| crystal | symmetry | functional | result |
|---|---|---|---|
| BaCa₅Te₆ | C2/m | r²SCAN+rVV10 | mean Bader charge (Ba) 1.37 e; mean Bader charge (Ca) 1.49 e; mean Bader charge (Te) -1.47 e |
| LaNb₂Ga₄ | I4/mmm | DFT-r2SCAN | nearest neighbours (Ga–Ga) 2.64 Å; nearest neighbours (Nb–Nb) 2.80 Å; nearest neighbours (La–Ga) 2.99 Å |